Pt3HgTl2 in P6/mmm was studied in r2SCAN, where its formation energy from the elements equals -0.14 eV/atom.
CaZnC3 in P6/mmm (wavelength: 532, thickness: 10) was studied in PBEsol, for the best-conducting or the mean polarisation, where its lowest plasmon energy for the electric field along the most conductive direction or averaged over directions equals 7.23 eV.
CdZnAs4 in F222 was studied in r2SCAN+rVV10, where its density equals 5.76 g cm⁻³ and its cohesive energy Ec equals 2.68 eV/atom.
Within r2SCAN+D4, (NF3)(BrF5) in P21/m is found to have an average volume per atom of 15.1 A^3/atom.
Within r2SCAN, Ag6HgS7 in R3 is found to have a magnetic moment of 0.00 μB per atom.
Within PBEsol, CdPb3 in Pm-3m is found to have a formation energy from the elements of 0.05 eV/atom.
TcRu2RhB6 in P-6m2 was studied in r2SCAN, where its formation energy from the elements equals -0.38 eV/atom.
Within HSE06, Ba(N3)2 in C2/m is found to have a static εr of 7.0. Experimentally, Ba(N3)2 (P21/m) has a static permittivity of 7.7.
Within r2SCAN, Si6B2As4O21 in P3 is found to have a density of 2.88 g cm⁻³, an energy relative to the most stable decomposition products of 46 meV per atom and a cohesive energy Ec of 5.75 eV/atom.
ZnSnSb2 in I-42d was studied in r2SCAN+rVV10, where its magnetic moment equals 0.00 μB per atom.
K2BeZnAs2 in Pmmn was studied in r2SCAN, of the electrons alone, at long wavelengths, where its refractive index anisotropy (Δn) equals 0.804 and its refractive index n equals 2.614.
YTiO2N in P63/mmc was studied in HSE06, where its calculated min. direct gap equals 2.21 eV.
Within r2SCAN+rVV10, Ba2ZnSb2 in Ibam is found to have a magnetic moment of 0.00 μB per atom.
Within r2SCAN, harmonic, YbNiIn4 in Cmcm is found to have a r2SCAN first phonon gap ω_top/ω_bottom (no gap = 1) of 1.11, a r²SCAN maximum phonon frequency ω_max of 216 cm⁻¹, a frequency of the lowest-lying optic mode at the Brillouin-zone centre (r²SCAN, imaginary taken as negative) of 45 cm⁻¹, a nickel phonon band centre ωav (r2SCAN) of 165 cm⁻¹, a one-dimensional root-mean-square displacement of nickel at 298 K from r2SCAN of 0.096 angstrom and a one-dimensional root-mean-square displacement of nickel at 0 K from r2SCAN of 0.0455 angstrom.
Within HSE06, In2Te2S in Imm2 is found to have a formation energy from the elements of -0.49 eV/atom.
Within Boltzmann equation in PET-MAD, on a structure that the potential relaxed and DFT didn't, LiBiPd2O4 in P4/nmm (temperature: 300) is found to have an average phonon thermal conductivity at 300 K from Boltzmann transport with an ML potential of 10.64 W m-1 K-1, a largest eigenvalue of the κl tensor at 300 K (MLIP + BTE) of 13.49 W m-1 K-1, a lattice thermal conductivity along the least conductive direction at 300 K (BTE, machine-learned potential) of 4.95 W m-1 K-1, a κph anisotropy ratio (max/min, 300 K, MLFF + BTE) of 2.72, an average isotopically pure lattice thermal conductivity at 300 K (BTE, machine-learning potential) of 11.14 W m-1 K-1 and a mean ratio of phonon linewidth to phonon frequency at 300 K from the Boltzmann equation with MLIP force constants of 0.9 %.
Within r2SCAN, fluorite-type CoSi2 is found to have a phonon-limited resistivity at 300 K along the most conductive direction (r2SCAN) of 9.01 uOhm cm, a ρ_max/ρ_min over crystal directions in r2SCAN of 1, an electron-phonon resistivity at 77 K in the Ziman approximation of 0.74 uOhm cm, a phonon-limited (1/ρ)(dρ/dT) at T = 300 K from r2SCAN of 0.42 % per K, a Drude relaxation time at 300 K (r2SCAN) of 12.6 fs and an unscreened plasma frequency ωp from the r²SCAN functional of 6.55 eV. Experiment gives it a plasma energy of 5.8 eV (optical).
Within r2SCAN, K2PbF6 in P31c (remark: without LO-TO splitting) is found to have a top zone-centre optical mode of 505 cm⁻¹.
In3AsSe2S in R3m was studied in HSE06+D3, where its formation energy from the elements equals -0.53 eV/atom.
CrB-type CaSi was studied in r2SCAN+rVV10, for the best-conducting or the mean polarisation, where its lowest plasmon energy for the electric field along the most conductive direction or averaged over directions equals 13.08 eV.
Within r2SCAN, SrAu2O2 in I41/amd is found to have a magnetic moment of 0.00 μB per atom.
Within r2SCAN, Ba2Cd in I4/mcm is found to have a density of 4.48 g cm⁻³ and a cohesive energy Ec of 1.92 eV/atom.
Within r2SCAN, Mg3Hg4Sn in P4/mmm is found to have a magnetic moment of 0.00 μB per atom.
Within linear response in PBEsol, BaZr2P3 in P-3m1 is found to have a λep of 0.36.